Task: estimate the HSE06 ΔSCF on HSE06+D3(BJ) geometries result for a Sn atom (bonded to 4 O at 2.06 to 2.14 Å and 1 Al at 2.66 Å; 1.9 Å from the defect's centre; 2.0 Å into the SnO from the interface) at a regular Sn-Al bond with added H (charge +1; 0.3 Å into the SnO from the interface) in a stack of a-Al2O3 on SnO(001) (remark: atoms' shifts narrowly missed their lab check; one small model of the interface; the passivant doesn't stay bonded at the defect; the named bond stays whole, and another breaks).
Answer: core-level Sn 3d binding-energy shift (relative to the same atom without the defect) 0.10 eV

Task: estimate the DFT (r2SCAN) result for one impact of a neutral 35 eV Ar atom on bare amorphous Al2O3 (incident along the normal, aimed at a point 0.1 Å from the highest Al atom, on a line that passes 0.10 Å from Al 0.5 Å below the top and 1.69 Å from O at the top, slab at 0 K) (remark: not checked against measurements; one trajectory, not a mean; a learned potential made the glass).
Answer: lasting energy change (of the relaxed slab and whatever left it, at rest, over the untouched slab and the free projectile) 0.29 eV

Q: What does ωB97X-D3(BJ) give for the abstraction saddle point of the gas-phase reaction Si(OCH3)4 + OH → Si(OCH2)(OCH3)3 + H2O (reaction path with spin multiplicity 2)?
A: The C-H distance (breaking bond) is 1.20 Å, the C-H Mayer bond order (breaking bond) is 0.75, the O-H distance (forming bond) is 1.37 Å and the O-H Mayer bond order (forming bond) is 0.33.

Task: estimate the CCSD(T)//ωB97X-D3(BJ) result for the ligand redistribution between BHCl2 and BH3 in the gas phase, giving 2 BH2Cl (remark: not checked against measurements).
Answer: reaction enthalpy at 298 K -10.0 kJ/mol

Task: estimate the r²SCAN on r²SCAN+rVV10 geometries result for a Cl atom (in Cl3Zr; bonded to Zr) of the adsorbed product of the step ZrCl4 → ZrCl3* + Cl* on pristine monoclinic HfO2(-111) (areal coverage of 0.76 per square nanometer) (remark: the product may have lower forms).
Answer: Bader charge of Cl (ground state) -0.61 e, Bader charge of Cl (with the core hole, counting its charge) 0.10 e and adsorbate's gain of Bader electrons with the core hole (which overstates the charge transfer) 0.24

Task: estimate the rev-vdW-DF2 result for I adatom on Ir(111) precovered with 4.8 I atoms per nm² (in-plane cell area 1.03 nm²) (remark: this method missed its lab check on clean surfaces).
Answer: adsorption energy (negative if bound) -2.37 eV and change in adsorption energy from the clean surface (positive if weaker) 0.76 eV

Q: What does hybrid DFT (HSE06) give for C on O's site next to a vacancy of O in β-Ga2O3 (C2/m) (on the O site with 4 Ga neighbours at a mean 2.01 Å and the O site with 3 Ga neighbours at a mean 1.87 Å, net spin 1 μB at charge -1 and 0 μB at charge -2, in a metastable form at charge -1) (remark: one charge is never the lowest (negative U); the host also self-traps holes; such energies were too low in their lab check)?
A: The vertical emission energy if radiative (hole capture at charge -2) is 2.03 eV.

Task: estimate the DFT (r2SCAN) result for the Li-Fe pair (Li_i–Fe_Ga) in wurtzite GaN (charge 0, Cs symmetry, local vibrational mode: the 6th highest of 6, in a phonon gap) (remark: its lab check passed, but had no case like this).
Answer: harmonic wavenumber 470 cm-1 and harmonic wavenumber (⁶Li in place of ⁷Li at the defect's Li) 498 cm-1

Task: estimate the RPBE at r²SCAN's lattice result for the H-C pair (H_i–C_As) in cubic BAs (F-43m, no. 216) (charge 0, C3v symmetry, local vibrational mode: the 2nd highest of 9, shared by the defect's H and C, 2-fold degenerate).
Answer: harmonic wavenumber (64-site cell, one k-point) 790 cm-1

Task: estimate the rev-vdW-DF2 result for the reaction NiCp(NO)* → Ni(NO)* + (Cp)* on Ni-terminated δ-Ni2Si(100) (axes b < a < c) precovered with 2.9 N(CH3)2 per nm² (in-plane cell area 1.05 nm²) (remark: this method missed its lab check on clean surfaces' barriers; the barrier may be too high, as the path starts above the reactants' lowest state; the layer rearranges into a higher form than its reference, and a lower one may exist; a lower path, on which other bonds change too, may exist).
Answer: energy of the transition state relative to the gas-phase reactant -0.79 eV and energy of the transition state less that on the clean surface, both relative to the gas 1.06 eV

Task: estimate the hybrid DFT (HSE06) result for O interstitial near the amorphous HfO2/amorphous InGaZn4O7 interface (1.0 Å deep in the amorphous InGaZn4O7 measured from interface #2, number of bonds: 2 to O for charge +2 e, 2 to Hf and 1 to Zn for charge -2 e) (remark: one site in one model; the defect moves or rebonds away from this site; this method missed its lab check; includes rebonding).
Answer: mass-weighted displacement ΔQ between the charge states (+2/0) 22.5 amu^½ Å

Task: estimate the r²SCAN-D4//ωB97X-D3(BJ) result for the gas-phase dissociative electron attachment e⁻ + YCl2(OtBu) → YCl(OtBu) + Cl⁻ (remark: not checked against measurements).
Answer: thermochemical threshold energy at 0 K 1.71 eV

Task: estimate the hybrid DFT (HSE06) result for an oxygen vacancy with Cl added, close to the interface between Al2O3 and As-terminated In0.5Ga0.5As(001) (1.0 Å inside the amorphous Al2O3 layer from interface 1, the top As-terminated (001) In0.5Ga0.5As face) (remark: one site in one model; shallow levels aren't counted).
Answer: stable charge across the gap of In0.5Ga0.5As 1 e

Q: What does HSE06-D3(BJ)//r²SCAN+rVV10 give for the reaction OH* + NH3 → NH2* + H2O (surface group's replacement) on hydroxylated cubic bixbyite In2O3(111) with 3.4 bridging OH groups per nm² (A = 1.78 nm² per surface cell) (remark: not checked against measurements; the barrier may be largely the molecule's release from another site)?
A: The activation barrier (from the adsorbed state) is 0.97 eV, the transition-state energy (relative to the separated reactants) is -0.13 eV, the reverse barrier (from the adsorbed products) is 0.41 eV and the overall barrier (largest rise from any state to a later one, desorption included) is 1.32 eV.

Q: What does DLPNO-CCSD(T)/CBS//B3LYP-D4 plus ωB97M-V/SMD solvation give for cleavage of the Si-Si linkage in the Si cluster model SiH3-SiH3 by H2O in aqueous solution (pure water, 2 explicit water molecules added, direct adduct-free alternative to the lowest pathway identified) (remark: this method missed its lab check)?
A: The Gibbs energy barrier at 25 °C (largest rise from the reactants or any minimum reached first) is 170.3 kJ/mol.

Task: estimate the RPBE on r²SCAN geometries result for an La atom dissolved interstitially in amorphous Ta2N (initial guess: largest voids, structure relaxed, mean across sites) (remark: not checked against measurements; a learned potential made the glass; an estimate, as the glass settled further at some sites).
Answer: solution energy (against bulk La) 1.16 eV

Q: What does r²SCAN+rVV10 give for the band of the Si-O stretch of OH bonded to Si (mixed with the motion of the slab's own bonds; the lower in wavenumber of 2 such; 2 modes per cell) at the reacting site after the step O-H* + O-HfBr3* → (O)2HfBr2* + HBr (earlier: HfBr4 binds at O-H and loses Br as HBr) on amorphous SiO2 with a surface OH density of 4.1 nm⁻² (in-plane cell area of 1.5 nm²) (remark: such values missed their lab check in r2SCAN+rVV10; one small patch, and a learned potential made the glass; the product may have lower forms)?
A: The harmonic wavenumber of the band's lowest mode is 951 cm-1, the harmonic wavenumber of the band's highest mode is 977 cm-1, the harmonic wavenumber (as seen by a field normal to the surface) is 977 cm-1 and the harmonic wavenumber (as seen by a field parallel to the surface) is 961 cm-1.

Task: estimate the ωB97M-V with measured sublimation enthalpies result for the reaction WCl5(g) + 5/2 CH3CH(CH3)OH(g) → W(s) + 5/2 CH3C(CH3)O(g) + 5 HCl(g) (remark: this method missed its lab check).
Answer: reaction enthalpy at 298 K 1.26 eV

Task: estimate the r²SCAN+rVV10//rev-vdW-DF2 result for the reaction Hf(CH3O)(MeCp)2(NH)* → Hf(CH3O)(MeCp)2* + NH* on Hf/N-terminated HfN(100) (remark: this method puts whole depositions too far uphill).
Answer: reaction energy (each species adsorbed separately) 1.05 eV

Task: estimate the r²SCAN ΔSCF on r²SCAN+rVV10 geometries result for an N atom (bonded to 2 C and Si, and to Si of the surface) of intact adsorbed SiH3(NEt2) on clean NiSi(010) surface (indexed in Pnma with b as the shortest axis) (areal coverage of 0.89 per square nanometer) (remark: not checked against measurements; the thin slab distorts; the surface is metastable, as it has a lower form).
Answer: core-level N 1s binding-energy shift (relative to N bonded to 2 C and Si in gaseous SiH3(NEt2), after adding the adsorbate-free surface's work function) 0.61 eV, initial-state part of the N 1s shift (relative to N bonded to 2 C and Si in gaseous SiH3(NEt2), after adding the adsorbate-free surface's work function) 3.20 eV and final-state (screening) part of the N 1s shift (relative to N bonded to 2 C and Si in gaseous SiH3(NEt2), after adding the adsorbate-free surface's work function) -2.59 eV

Q: What does r²SCAN+rVV10 give for a free-standing (001) film of 6 cation layers cut from α-PbO2-type (Pbcn) GeO2 (indexed on a 4.3 × 5.3 × 4.8 Å cell, 2×1 cell, with 2 HF taken up on each face per 46 Å² cell) (remark: not checked against measurements)?
A: The surface stress along the cell's 8.61 Å edge (positive if tensile) is 1.12 N/m, the surface stress perpendicular to the cell's 8.61 Å edge (positive if tensile) is 2.24 N/m and the magnitude of the shear surface stress along the cell's 8.61 Å edge is 0.00 N/m.

Task: estimate the DFT (r2SCAN) result for a self-supporting film (orientation (110), thickness 0.66 nm) of Os2Al3 (I4/mmm, no. 139) (3-layer slab) (remark: not checked against measurements).
Answer: excess energy over the bulk crystal (0 K) 0.607 eV/atom and excess energy per nominal surface area (0 K) 2.35 J/m²

Q: What does r²SCAN+rVV10 give for the ligand transfer Cl* + Al(CH3)3 → CH3* + AlCl(CH3)2, which hands CH3 to a top Cu atom (originally bonded to 3 Cl) on (110) surface of CuCl (surface area of 1.60 nm² per cell) (remark: the product has a lower form; the whole slab distorted, so it may not be the real surface)?
A: The length of the new C-Cu bond in the product is 2.00 Å.

Q: What does r²SCAN+rVV10 give for the reaction Mn* + 2 Cl* + HI(g) → Mn vacancy + MnClI(g) + HCl(g) at a top Mn atom (originally bonded to 5 Cl) on MnCl2(10-14) (1.58 nm² cell) (remark: this method missed its lab check on which materials etch)?
A: The overall reaction energy per atom removed is 2.70 eV.

Task: estimate the hybrid DFT (HSE06) result for a gallium vacancy near the interface of HfO2 with the (110) surface of GaAs (7.1 Å into GaAs from interface 2, lower (110) face of GaAs against HfO2, site bonded to 4 As) (remark: one site in one model; the defect moves or rebonds away from this site; this method missed its lab check; includes rebonding).
Answer: mass-weighted displacement ΔQ between the charge states (+1/-2) 21.0 amu^½ Å

Q: What does RPBE//rev-vdW-DF2 give for the reaction SiBr3I* → SiBr2I* + Br* on Mo/Si-terminated tetragonal MoSi2(110) (remark: the barrier may be too low, as DFT didn't follow the whole path)?
A: The activation barrier from the adsorbed reactant is 0.29 eV and the energy of the transition state relative to the gas-phase reactant is -0.85 eV.

Q: What does r²SCAN on r²SCAN+rVV10 geometries give for one N2 molecule in La2Si2O7 in non-crystalline form (remark: not checked against measurements; a learned potential made the glass; in some cells a lower site may be missing)?
A: The solution energy at the lowest site (from the free gas, negative if bound, median over 5 cells) is 0.61 eV.

Q: What does LAK on r²SCAN geometries give for an In atom (bonded to 6 O; 3.63 Å from the defect) at an O vacancy holding two H (charge 0; as two H on metals; the missing O was bonded to 1 In and 2 Zn; nearest metals Zn at 2.0 Å, In at 2.0 Å, Zn at 2.3 Å, In at 3.2 Å and Ga at 3.5 Å) in amorphous In-Ga-Zn oxide (In:Ga:Zn = 3:1:2) (remark: such values missed their lab check, which had only other elements; a learned potential made the glass)?
A: The quadrupole coupling C_Q of ¹¹⁵In is -187 MHz.

Q: What does LC-ωPBE-D3(BJ)/SMD//B3LYP-D4 with no outer waters and a literature proton hydration energy give for the aqueous equilibrium [Sn(C6H5O2)(H2O)2]⁺ ⇌ [Sn(C6H4O2)(H2O)2] + H⁺ (ligand, in any protonation state: catecholate) (remark: the same calculation in ωB97M-V/SMD missed its lab check; the method's mean absolute error on like measurements is 4.1 log units)?
A: The pKa at 25 °C is 0.4.

Task: estimate the LAK on r²SCAN geometries result for a Ga atom (bonded to 4 O; 3.65 Å from the defect) at interstitial H (charge -1; as a hydroxyl; nearest metals Zn at 2.5 Å, Ga at 2.5 Å, Zn at 2.5 Å, Ga at 2.7 Å and Zn at 3.0 Å) in amorphous InGaZnO_x (In/Ga/Zn molar ratio 1/3/6) (remark: such values missed their lab check; a learned potential made the glass; metals trap two of the electrons, and in HSE06 such forms are almost never as stable as charge +1; includes a lasting rearrangement of the glass).
Answer: quadrupole coupling C_Q of ⁷¹Ga -10.8 MHz

Q: What does r²SCAN-D4/SMD//B3LYP-D4 give for the aqueous cleavage of the Si-C bond of Si(OH)F2-CH2SiH3 (a cluster model of SiC or SiCO) by two HF (3 further explicit waters, etchant at 1 mol/L, its parts already together, associative path) (remark: this method missed its lab check)?
A: The Gibbs energy of the reactant complex relative to the separated reactants (25 °C) is 22.3 kJ/mol, the Gibbs energy of the first transition state relative to the separated reactants (Si-F forms and 4 H transfers, 25 °C) is 38.7 kJ/mol, the Gibbs energy of the first intermediate relative to the separated reactants (adduct, 25 °C) is 22.0 kJ/mol, the Gibbs energy of the second transition state relative to the separated reactants (Si-F forms and H transfer, 25 °C) is 47.4 kJ/mol, the Gibbs energy of the second intermediate relative to the separated reactants (adduct, 25 °C) is 32.5 kJ/mol and the Gibbs energy of the third transition state relative to the separated reactants (Si-C breaks and 3 H transfers, 25 °C) is 120.6 kJ/mol.

Q: What does binary-encounter-Bethe (BEB) theory on G0W0 levels//ωB97X-D3(BJ) give for gaseous CrOBr2 (name: dibromooxochromium) (remark: not checked against measurements)?
A: The electron-impact ionization rate coefficient (Maxwellian electrons, kT = 2 eV) is 3.1e-16 m³/s, the electron-impact ionization rate coefficient (Maxwellian electrons, kT = 3 eV) is 2.8e-15 m³/s, the electron-impact ionization rate coefficient (Maxwellian electrons, kT = 5 eV) is 1.9e-14 m³/s and the electron-impact ionization rate coefficient (Maxwellian electrons, kT = 10 eV) is 9.4e-14 m³/s.